First-principles data

CuPt-ordered In$_{0.5}$Ga$_{0.5}$Sb (R3m, no. 160), -1% uniaxial strain along [0001] / PBE+D3(BJ) / atomic volume 32 A^3/atom